First-principles data

thermal atomic layer deposition of CoSi$_{2}$ from Co(CH$_{2}$CHCH$_{2}$)(CO)$_{3}$, followed by SiH$_{4}$ and then H$_{2}$, on the Si-terminated CoSi$_{2}$(111) surface, doses: 10 Pa for 2 s then 100 Pa for 10 s then 100 Pa for 10 s, with 5 s purges
functional: a mean-field microkinetic model on r2SCAN+rVV10//rev-vdW-DF2 (worse than guessing on published processes)
remark: this model missed its lab check; growth from the precursor alone may be false; the model has no sink for the precursor's carbon, so any that stays limits growth; no growth of CoSi2, with solid SiC favoured; that may be false, as this functional puts deposition too far uphill
net per-cycle Co growth at 100 °C: 0.038 atoms/nm²
net per-cycle Si growth at 100 °C: 0.075 atoms/nm²

thermal ALD of CoSi on Co/Si-terminated CoSi(100) from Co(CO)3(NO), then SiH4, doses: 10 Pa for 2 s then 100 Pa for 10 s, with 5 s purges
functional: a mean-field microkinetic model on r2SCAN+rVV10//rev-vdW-DF2 (worse than guessing on published processes)
remark: this model missed its lab check; growth from the precursor alone may be false; the model has no sink for the precursor's carbon, so any that stays limits growth; saturation is unsure, as dense layers rebuild the surface; the slab's lower magnetic state isn't used; unlimited, CVD-like growth from an endless supply of gas, off the film's composition, with solid SiO2 favoured; the amount may depend on the film's assumed reach; the precursor alone deposits more if its residues can form a compound
net per-cycle Co growth at 400 °C: 36 atoms/nm²
net per-cycle Si growth at 400 °C: 72 atoms/nm²